{"formula": "rhombohedral lithium nitride LiN₃", "sg": "R3̄m", "xc": "HSE06", "theoretical density [g/cm³]": 1.820, "mean NN distance [angstrom]": 1.441, "lattice constant a [angstrom]": 3.292, "cell parameter along the c axis [angstrom]": 14.28, "average distance from the Li site to its 6 nearest neighbors [angstrom]": 2.253, "lab value": "LiN3 (C2/m): density = 1.8 g/cm³"}